With r2SCAN+U+rVV10, we obtain for VTeO4 (P21/c) a monolayer IP of 6.43 eV, an electron affinity EEA of the free-standing monolayer of 4.17 eV, a M_tot (monolayer) of 1 μB per formula unit, a monolayer thickness excluding van der Waals radii of 5.96 Å, a basal spacing of the crystal of 4.27 Å and a minimum interatomic separation between neighbouring layers of 2.65 Å.
Calculations on a (100)-oriented Ba12Ga3O4 surface (Im-3) (top layer a half-occupied layer of O, then 2 Ba) with r2SCAN+rVV10 yield a work function Φ of 2.17 eV.
With r2SCAN, we obtain for a random mixed crystal of TaFeB (I4/mcm) an alloy mixing energy E_mix of 166.1 meV atom⁻¹, a solid-solution interaction parameter W of 0.996 eV per shared site, a net spin magnetic moment per atom of 0.73 μB per atom, a theoretical density of 11.82 g/cc and a relative volume of mixing ΔV_mix/V_Vegard of 3.3 %.
With HSE06, we obtain for a (021)-oriented Ba4In2O7 surface (Cmcm) (top layer a half-occupied layer of In, then Ba, from the bulk band edges) an E_vac − E_CBM of 0.77 eV.
With r2SCAN+rVV10, we obtain for a (001)-oriented ordered AlSb0.5P0.5 surface (I-42d) (top layer a half-occupied layer of Al, then SbP, from the bulk band edges) an E_vac − E_CBM of 4.25 eV.
With r2SCAN+rVV10, we obtain for the (010) surface of C12H8Ca2O6 (P21/c) (ending in H over HO2) a specific surface energy of 0.36 J m⁻².
With HSE06, we obtain for a (100)-oriented surface of Na2S2O7 (sodium disulfate) (P-1) (top layer O, then NaO, from the bulk band edges) a valence band maximum below the vacuum level of 8.42 eV.
With r2SCAN, we obtain for a (20-21)-oriented ScRu6P4 surface (P-6m2) (top layer a half-occupied layer of P, then P and 2 P) a work function Φ of 4.68 eV.